Computed values

crystal & space group & system & method & remark & result \\
\hline
Al$_3$Nb & I4/mmm & O atoms dispersed at random in the lattice interstices, D022 structure, 12.0 per 100 lattice sites & r2SCAN on PBEsol geometries & - & rough share of the projected density of states at the Fermi level (on Al) 10 %; rough share of the projected density of states at the Fermi level (on Nb) 85 %; rough share of the projected density of states at the Fermi level (on O) 5 % \\
CuAl & C2/m & site-exchange disorder, long-range order parameter 0.50, where 1 is ordered and 0 random & r2SCAN on PBEsol geometries & not fully relaxed & rough share of the projected density of states at the Fermi level (on Al) 27 %; rough share of the projected density of states at the Fermi level (on Cu) 73 % \\
Al & Fm$\bar{3}$m & N atoms dispersed at random in the lattice interstices, 5.8 per 100 lattice sites & r2SCAN on PBEsol geometries & - & rough share of the projected density of states at the Fermi level (on Al) 93 %; rough share of the projected density of states at the Fermi level (on N) 7 % \\
CoSi & P2$_1$3 & random substitution of silicon by germanium, 3.1 per 100 lattice sites, or 6% of the Si sites & r2SCAN on PBEsol geometries & - & rough share of the projected density of states at the Fermi level (on Co) 97 %; rough share of the projected density of states at the Fermi level (on Si) 2 %; rough share of the projected density of states at the Fermi level (on Ge) 1 % \\